PBE run on MgZnSe2 (R-3m), -2% uniaxial strain along [0001] finished: lowest optical phonon frequency at Γ (imaginary shown as negative) = 41.29 cm^-1
PET-OMat-S (machine-learned potential) run on rhombohedral SnHfGe2 (#160) finished: lowest optical phonon frequency at Γ (imaginary shown as negative) = 21.38 cm^-1
MACE-MPA-0 (machine-learned potential) run on tetragonal ordered Mg0.5Cd0.25Zn0.25O (#123), +2% biaxial strain in the (110) plane finished: lowest optical phonon frequency at Γ (imaginary shown as negative) = 66.29 cm^-1
SevenNet-l3i5 (machine-learned potential) run on SnSi5 (P3m1) finished: lowest optical phonon frequency at Γ (imaginary shown as negative) = 75.69 cm^-1